* Si (silicon), point defect Cd(Si), charge -1, spin 1/2, about Cs symmetry, nucleus: Cd with 4 Si at 2.48 to 2.61 Å, part of the defect, 2.61 Å from the atom with the most spin: HSE (remark: sensitive to the k-mesh; the isotropic part lacks core polarization) isotropic ¹¹¹Cd hyperfine coupling a 139 MHz, axial ¹¹¹Cd hyperfine coupling b (A∥ = a + 2b) -72 MHz